Computed values

| Crystal | Case | Method | Remark | log₁₀ of the second-order rate constant (cm³ molecule⁻¹ s⁻¹) in the infinite-pressure limit at 100 °C | log₁₀ of the second-order rate constant (cm³ molecule⁻¹ s⁻¹) in the infinite-pressure limit at 200 °C | log₁₀ of the second-order rate constant (cm³ molecule⁻¹ s⁻¹) in the infinite-pressure limit at 300 °C | log₁₀ of the second-order rate constant (cm³ molecule⁻¹ s⁻¹) in the infinite-pressure limit at 400 °C |
|---|---|---|---|---|---|---|---|
| gas-phase ligand-exchange reaction IrCl(CO)3 + SiH(CH3)3 → IrH(CO)3 + SiCl(CH3)3 | - | transition-state theory with Eckart tunneling on PBE0-D3(BJ)//ωB97X-D3(BJ) | not checked against measurements | -19.6 | -18.8 | -18.2 | -17.8 |
| gas-phase protolysis Ti(N(CH3)2)4 + H2O2 → Ti(N(CH3)2)3(OOH) + HN(CH3)2 | - | transition-state theory with Eckart tunneling on r²SCAN-D4//ωB97X-D3(BJ) | the same calculation in ωB97M-V missed its lab check on rates; part of the path wasn't followed, so the barrier may be higher; overstated, as the saddle lies below the reactants | -11.2 | -12.0 | -12.5 | -12.8 |
| abstraction reaction SiH2I2 + CF3 → SiHI2 + CHF3 in the gas phase | - | transition-state theory with Eckart tunneling on ωB97M-V//ωB97X-D3(BJ) | - | -15.1 | -14.8 | -14.5 | -14.3 |
| gas-phase ligand exchange Sn(N(CH3)2)4 + Zn(C2H5)2 → Sn(N(CH3)2)3(C2H5) + Zn(N(CH3)2)(C2H5) | - | transition-state theory with Eckart tunneling on PW6B95-D3(BJ)//ωB97X-D3(BJ) | not checked against measurements; overstated, as the saddle lies below the reactants | -15.0 | -15.3 | -15.4 | -15.5 |
| gas-phase reaction Ru(C2H5)Cp(CO)2 + Si(NH2)(OSiH3)3 → Ru(NHSi(OSiH3)3)Cp(CO)2 + C2H6 | second reactant: a molecular model of an amino group on oxide; surface modeled: silicon oxynitride | transition-state theory with Eckart tunneling on PW6B95-D3(BJ)//ωB97X-D3(BJ) | not checked against measurements | -45.4 | -39.5 | -35.6 | -32.9 |
| gas-phase ligand-exchange reaction Co(acac)2 + BCl3 → Co(acac)Cl + BCl2OC(CH3)(CHC(CH3)(O)) | acac: acetylacetonate | transition-state theory with Eckart tunneling on ωB97M-V//ωB97X-D3(BJ) | not checked against measurements; overstated, as the saddle lies below the reactants | -10.9 | -11.7 | -12.3 | -12.6 |
| gas-phase ligand exchange V(N(CH3)2)4 + AlH3 → VH(N(CH3)2)3 + AlH2(N(CH3)2) | - | transition-state theory with Eckart tunneling on ωB97M-V//ωB97X-D3(BJ) | not checked against measurements; overstated, as the saddle lies below the reactants; the pair may be trapped as a complex | -10.9 | -11.3 | -11.5 | -11.6 |
| gas-phase ligand-exchange reaction WOF4 + SiCl(CH3)3 → WOClF3 + SiF(CH3)3 | - | transition-state theory with Eckart tunneling on PW6B95-D3(BJ)//ωB97X-D3(BJ) | not checked against measurements | -23.1 | -21.4 | -20.3 | -19.5 |